First-principles data

According to r2SCAN meta-GGA, Cl on N's site in BN in F-43m (charge +1, 1 unpaired electron) has a d_Cl–B (3 nearest B) of 1.83 Å, a Cl–B bond-stretching stiffness for each of the 3 B atoms closest to Cl of 7.3 eV/Å², a Cl–B distance (4th nearest B atom) of 2.14 Å and a k_stretch(Cl–B) for the 4th nearest B of 3.6 eV/Å².